Within r2SCAN+rVV10, AlIn2As3 (I-4m2) is found to have a crystallographic density Dx of 5.09 g/cm3, an energy above the convex hull of competing phases of 13 meV per atom and a cohesive energy per atom of 3.47 eV per atom. Within r2SCAN+rVV10, ZrBi2 (I4/mmm) is found to have a crystallographic density Dx of 11.01 g/cm3, an energy above the convex hull of competing phases of 85 meV per atom, a cohesive energy per atom of 3.99 eV per atom and a density of states at the Fermi level of 0.49 per eV per atom. Within r2SCAN meta-GGA, CuMg2Sc (I4/mmm) is found to have a crystallographic density Dx of 3.34 g/cm3, an energy above the convex hull of competing phases of 17 meV per atom, a cohesive energy per atom of 2.96 eV per atom and a density of states at the Fermi level of 0.70 per eV per atom. SnZrMg2 (P4/mmm) was studied in r2SCAN+rVV10, where its crystallographic density Dx equals 5.10 g/cm3, its energy above the convex hull of competing phases equals 24 meV per atom, its cohesive energy per atom equals 3.60 eV per atom and its density of states at the Fermi level equals 0.37 per eV per atom. Zn2GeS4 (I-42m) was studied in r2SCAN+rVV10, where its crystallographic density Dx equals 3.78 g/cm3, its energy above the convex hull of competing phases equals 2 meV per atom and its cohesive energy per atom equals 3.54 eV per atom. Within r2SCAN meta-GGA, BeCu3 (P4/mmm) is found to have a crystallographic density Dx of 7.92 g/cm3, an energy above the convex hull of competing phases of 11 meV per atom, a cohesive energy per atom of 3.91 eV per atom and a density of states at the Fermi level of 0.27 per eV per atom. Within r2SCAN meta-GGA, LaNi2P2 (I4/mmm) is found to have a crystallographic density Dx of 6.84 g/cm3, an energy above the convex hull of competing phases of 21 meV per atom, a cohesive energy per atom of 5.05 eV per atom and a density of states at the Fermi level of 0.39 per eV per atom. Cd2TeS (P-4m2) was studied in r2SCAN+rVV10, where its crystallographic density Dx equals 5.40 g/cm3, its energy above the convex hull of competing phases equals 39 meV per atom and its cohesive energy per atom equals 2.67 eV per atom. Within r2SCAN meta-GGA, SnGe2O6 (C2/c) (spin polarization neglected) is found to have a crystallographic density Dx of 5.00 g/cm3 and a cohesive energy per atom of 4.88 eV per atom. Within r2SCAN meta-GGA, YNaSe2 (R-3m) is found to have a crystallographic density Dx of 4.38 g/cm3, an energy above the convex hull of competing phases of -147 meV per atom and a cohesive energy per atom of 4.56 eV per atom. antiperovskite InNi3N was studied in r2SCAN meta-GGA, where its crystallographic density Dx equals 8.96 g/cm3, its energy above the convex hull of competing phases equals -37 meV per atom, its cohesive energy per atom equals 4.37 eV per atom and its density of states at the Fermi level equals 0.30 per eV per atom. Within r2SCAN+U, SrMgNiP2O8 (P-1) is found to have a crystallographic density Dx of 3.94 g/cm3 and an energy above the convex hull of competing phases of -1 meV per atom. Zn6RhCa2 (R-3m) was studied in r2SCAN meta-GGA, where its crystallographic density Dx equals 6.01 g/cm3, its energy above the convex hull of competing phases equals 30 meV per atom, its cohesive energy per atom equals 2.39 eV per atom and its density of states at the Fermi level equals 0.44 per eV per atom. Within r2SCAN meta-GGA, InBiO4 (Cmmm) is found to have a crystallographic density Dx of 8.03 g/cm3, an energy above the convex hull of competing phases of 27 meV per atom, a cohesive energy per atom of 3.97 eV per atom and a density of states at the Fermi level of 0.01 per eV per atom. Within r2SCAN meta-GGA, Ti2Bi (I4/mmm) (no spin) is found to have a crystallographic density Dx of 8.27 g/cm3, a cohesive energy per atom of 4.08 eV per atom and a density of states at the Fermi level of 1.044 per eV per atom. Hg3Te2Br2 (I2_13) was studied in r2SCAN+rVV10, where its crystallographic density Dx equals 7.70 g/cm3, its energy above the convex hull of competing phases equals -57 meV per atom and its cohesive energy per atom equals 1.87 eV per atom. In the lab, it shows a density of 7.59 g/cm³ (cubic, calculated from X-ray cell). Within vdW-DF-cx, Ga2SeS (P3m1) is found to have a crystallographic density Dx of 3.89 g/cm3 and an energy above the convex hull of competing phases of 187 meV per atom. Within r2SCAN meta-GGA, Sn12Pd4La (Im-3) is found to have a crystallographic density Dx of 7.83 g/cm3, an energy above the convex hull of competing phases of 33 meV per atom, a cohesive energy per atom of 3.85 eV per atom and a density of states at the Fermi level of 0.47 per eV per atom. Zn2PtSc3 (P-3m1) was studied in r2SCAN meta-GGA, where its crystallographic density Dx equals 7.06 g/cm3, its energy above the convex hull of competing phases equals -4 meV per atom, its cohesive energy per atom equals 4.19 eV per atom and its density of states at the Fermi level equals 0.64 per eV per atom. Within r2SCAN meta-GGA, Sc3GeS2 (P-3m1) is found to have a crystallographic density Dx of 3.97 g/cm3, an energy above the convex hull of competing phases of 47 meV per atom and a density of states at the Fermi level of 0.33 per eV per atom. ScAgS2 (R3m) was studied in r2SCAN meta-GGA, where its crystallographic density Dx equals 4.32 g/cm3, its energy above the convex hull of competing phases equals -8 meV per atom and its cohesive energy per atom equals 4.62 eV per atom. AlGaP2 (P-4m2) was studied in r2SCAN+rVV10, where its crystallographic density Dx equals 3.25 g/cm3, its energy above the convex hull of competing phases equals 4 meV per atom and its cohesive energy per atom equals 4.09 eV per atom. Within r2SCAN meta-GGA, AlInS3 (P6_1) is found to have a crystallographic density Dx of 3.32 g/cm3, an energy above the convex hull of competing phases of -11 meV per atom and a cohesive energy per atom of 3.99 eV per atom. Al2Zn4O7 (P6_3/mmc) was studied in r2SCAN meta-GGA, where its crystallographic density Dx equals 5.13 g/cm3, its energy above the convex hull of competing phases equals 106 meV per atom and its cohesive energy per atom equals 4.74 eV per atom. Within r2SCAN+rVV10, Zr3BiTe (P4/nmm) is found to have a crystallographic density Dx of 7.94 g/cm3, an energy above the convex hull of competing phases of 142 meV per atom, a cohesive energy per atom of 5.15 eV per atom and a density of states at the Fermi level of 0.64 per eV per atom. V2NiS4 (C2/m) was studied in r2SCAN meta-GGA, where its crystallographic density Dx equals 4.26 g/cm3, its energy above the convex hull of competing phases equals 10 meV per atom, its cohesive energy per atom equals 4.71 eV per atom and its density of states at the Fermi level equals 0.22 per eV per atom. Within r2SCAN meta-GGA, BaI2O6 (C2/c) is found to have a crystallographic density Dx of 4.81 g/cm3, an energy above the convex hull of competing phases of -142 meV per atom and a cohesive energy per atom of 3.54 eV per atom. Measurements on it find a density of 5.23 g/cm³ (293 K). Within r2SCAN meta-GGA, SnCuMg (F-43m) is found to have a crystallographic density Dx of 5.83 g/cm3, an energy above the convex hull of competing phases of -34 meV per atom, a cohesive energy per atom of 3.13 eV per atom and a density of states at the Fermi level of 0.32 per eV per atom. Zn2Ca3P4 (C2/m) was studied in r2SCAN meta-GGA, where its crystallographic density Dx equals 3.41 g/cm3, its energy above the convex hull of competing phases equals 27 meV per atom, its cohesive energy per atom equals 3.55 eV per atom and its density of states at the Fermi level equals 0.06 per eV per atom. Within r2SCAN meta-GGA, Tb5As4S (I4/m) is found to have a crystallographic density Dx of 7.75 g/cm3, an energy above the convex hull of competing phases of -1 meV per atom and a density of states at the Fermi level of 0.18 per eV per atom. cubic MnSrO3 was studied in r2SCAN meta-GGA, where its crystallographic density Dx equals 5.81 g/cm3, its energy above the convex hull of competing phases equals 38 meV per atom and its cohesive energy per atom equals 5.30 eV per atom. Within r2SCAN meta-GGA, SnHgCu2Se2S2 (C2) is found to have a crystallographic density Dx of 6.05 g/cm3, an energy above the convex hull of competing phases of 20 meV per atom and a cohesive energy per atom of 3.17 eV per atom.